Calculated properties

Task: estimate the r2SCAN meta-GGA result for tetragonal Ni2Sb2Tb (P4/nmm) (remark: 4f moments left out).
Answer: net magnetic moment 0.00 μB per atom

Task: estimate the r2SCAN meta-GGA result for Ga4Al2O9 (P-3c1).
Answer: formation energy -2.48 eV per atom

Q: What does r²SCAN+rVV10 give for NaAl5Ge (Amm2)?
A: The net magnetic moment is 0.00 μB per atom.

Q: What does r²SCAN, of the electrons alone, at long wavelengths give for monoclinic LaLi2N3Si (C2/m)?
A: The refractive index is 2.229 and the birefringence is 0.355.

Task: estimate the r²SCAN+rVV10 result for monoclinic AlF6LiNa2 (P21/c) (remark: without LO-TO splitting).
Answer: highest zone-center phonon frequency 647 cm⁻¹

Q: What does r2SCAN meta-GGA give for KBa3Ge4 (Pmm2)?
A: The volume is 32.8 Å³ per atom.

Task: estimate the DFT (PBEsol) result for tetragonal As3Cd2KMg2 (P-4m2).
Answer: formation energy -0.43 eV per atom

Q: What does r2SCAN meta-GGA give for trigonal TaTc3WZr (P3m1)?
A: The density is 12.87 g/cm³, the energy above competing phases is 19 meV/atom, the cohesive energy is 7.11 eV/atom and the states at Fermi level is 0.25 per eV per atom.

Task: estimate the r²SCAN+rVV10 result for ErCCl (C2/m).
Answer: spin polarisation of the current, negative for the minority spin 0.0 %, root-mean-square Fermi velocity 7.50 10⁵ m/s, lowest plasma frequency of any direction 0.41 eV, resistivity times mean free path 23.6 10⁻¹⁶ Ω m², resistivity times mean free path, along the best axis 12.5 10⁻¹⁶ Ω m² and highest plasma frequency of any direction 5.74 eV

Task: estimate the r2SCAN meta-GGA result for hexagonal IrSbTh (P-62m).
Answer: formation energy -0.89 eV per atom

Task: estimate the r²SCAN+rVV10 result for Na2ZnSe2 (Cmc21).
Answer: cooling rate of a hot electron by polar phonons 1.461 eV/ps, time between a hot electron's emissions of polar phonons 12.6 fs, mass of a hot electron 0.217 mₑ, cooling rate of a hot hole by polar phonons 4.303 eV/ps, time between a hot hole's emissions of polar phonons 4.3 fs and mass of a hot hole 1.398 mₑ

Q: What does anisotropic Eliashberg theory in PBEsol give for MnP-type ZrTe (Pnma)?
A: The superconducting temperature by anisotropic Eliashberg theory is 0.0 K.

Task: estimate the DD-r²SCANH with spin-orbit coupling result for tetragonal Cl5CsHg2 (I4/mcm).
Answer: calculated band gap 5.18 eV

Task: estimate the r²SCAN, from the Fermi surface result for LaPt5 (P6/mmm).
Answer: mean plasma frequency 4.93 eV

Q: What does r2SCAN meta-GGA give for rhombohedral BaPtSr (R3m)?
A: The density is 5.50 g/cm³, the cohesive energy is 3.87 eV/atom and the states at Fermi level is 0.38 per eV per atom.

Q: What does r2SCAN meta-GGA give for rhombohedral HgO3Pb (R3c)?
A: The transmittance of daylight through a film 200 nm thick is 5 %, the reflectance at 633 nm is 21 %, the plasmonic quality −ε1/ε2 at 633 nm is 0.00 and the contrast of the reflectance between polarisations at 633 nm is 3 points.

Task: estimate the r2SCAN meta-GGA result for tetragonal SeSnTh (P4/nmm).
Answer: resistivity at 300 K 11.6 μΩ cm

Q: What does r2SCAN meta-GGA give for monoclinic Br4P4Sn7 (C2/m)?
A: The density is 4.53 g/cm³, the energy above competing phases is 60 meV/atom and the cohesive energy is 3.07 eV/atom.

Q: What does r²SCAN+rVV10 give for Ta2Co3Si (P63/mmc)?
A: The formation energy is -0.41 eV per atom.

Q: What does HSE06 hybrid DFT give for monoclinic BiO3Sc?
A: The calculated band gap is 3.98 eV.

Q: What does r2SCAN meta-GGA give for Ba3N4 (C2)?
A: The formation energy is -0.60 eV per atom.

Q: What does r2SCAN meta-GGA give for rhombohedral Al3Ca2Zn (R-3m)?
A: The width of the hyperbolic range of photon energy is 0.00 eV, the chroma C* is 6, the lightness L* is 79, the redness a* is 5, the yellowness b* is -3 and the least plasma energy over polarisations is 5.63 eV.

Q: What does r2SCAN meta-GGA give for trigonal Ga5Nb2Ni7 (P-3m1)?
A: The net magnetic moment is 0.00 μB per atom.

Q: What does r2SCAN meta-GGA give for triclinic F3INaSb (P-1)?
A: The density is 4.43 g/cm³, the energy above competing phases is 20 meV/atom and the cohesive energy is 3.45 eV/atom.

Q: What does r²SCAN+rVV10 give for triclinic HO6TaW (P1)?
A: The net magnetic moment is 0.00 μB per atom.

Q: What does r²SCAN+rVV10 give for pyrite-type Se2Zn (Pa-3)?
A: The cooling rate of a hot electron by polar phonons is 0.729 eV/ps, the time between a hot electron's emissions of polar phonons is 17.2 fs, the mass of a hot electron is 0.563 mₑ, the cooling rate of a hot hole by polar phonons is 0.734 eV/ps, the time between a hot hole's emissions of polar phonons is 17.1 fs and the mass of a hot hole is 0.475 mₑ.

Q: What does HSE06 hybrid DFT give for K4Ag2O (I4/mmm)?
A: The calculated band gap is 1.63 eV.

Q: What does r2SCAN meta-GGA give for monoclinic Cr2S2Se (C2/c)?
A: The net magnetic moment is 1.20 μB per atom.

Q: What does r²SCAN+rVV10 give for hexagonal ordered LiMg1.5Hg1.5 (P63/mcm)?
A: The density is 7.33 g/cm³, the energy above competing phases is 23 meV/atom, the cohesive energy is 1.64 eV/atom and the states at Fermi level is 0.38 per eV per atom.

Q: What does r2SCAN meta-GGA give for AgRh(CO3)2 (P63/m)?
A: The calculated band gap is 2.04 eV.

Task: estimate the r2SCAN meta-GGA result for trigonal Al2N9Ti8 (P3m1) (spin-unpolarized).
Answer: volume 10.1 Å³ per atom

Q: What does HSE06 hybrid DFT give for trigonal CrLiSe2 (P-3m1)?
A: The calculated least direct gap is 2.06 eV.